{"compound": "MgZnTeSe", "space_group": "P3m1", "method": "DD-RSH-CAM with spin-orbit coupling", "calculated electronic band gap [eV]": 2.81}
{"compound": "tetragonal Y₈ZrV₇O₃₂", "space_group": "I4̄", "method": "B3LYP", "calculated electronic band gap [eV]": 0.00}
{"compound": "MgCd3S4", "space_group": "Pmn21", "method": "G0W0 with spin-orbit coupling", "calculated electronic band gap [eV]": 3.17}
{"compound": "Cd3TeSe2", "space_group": "Cc", "method": "r2SCAN+rVV10", "calculated electronic band gap [eV]": 0.99}
{"compound": "trigonal BaGe₄O₉", "space_group": "P321", "method": "an optimally tuned hybrid with spin-orbit coupling", "calculated electronic band gap [eV]": 6.41}
{"compound": "monoclinic SnV₄O₁₂", "space_group": "C2", "method": "r2SCAN+U", "calculated electronic band gap [eV]": 3.09}
{"compound": "monoclinic Na₂MgSiO₄", "space_group": "Pc", "method": "HSE06 hybrid DFT", "calculated electronic band gap [eV]": 5.72}
{"compound": "tetragonal AgCuHgGeS₄", "space_group": "I4̄", "method": "HSE06 hybrid DFT", "calculated electronic band gap [eV]": 1.31}
{"compound": "tetragonal BiSnO₂Br", "space_group": "I4mm", "method": "r2SCAN+rVV10", "calculated electronic band gap [eV]": 1.79}
{"compound": "Cu2Si", "space_group": "P-62m", "method": "r2SCAN meta-GGA", "calculated electronic band gap [eV]": 0.00}
{"compound": "Ba4GeP4", "space_group": "P-43n", "method": "HSE06 hybrid DFT", "calculated electronic band gap [eV]": 1.67}
{"compound": "hexagonal antiperovskite Ba3SbN", "space_group": "P63/mmc", "method": "HSE06 hybrid DFT", "calculated electronic band gap [eV]": 1.43}